Calculated properties

compound & symmetry & system & method & net p spin on the atom (in its PAW sphere) [electrons] \\
\hline
monoclinic ZrO2 & P21/c & Ca on Zr's site next to a vacancy of O, charge -1, spin 1/2, on the O site with 3 Zr at a mean 2.09 Å, about C1 symmetry, nucleus: O with 3 Zr at 2.09 to 2.26 Å and 1 Ca at 2.34 Å, 4.54 Å from the atom with the most spin & HSE06 hybrid DFT & 0.010 \\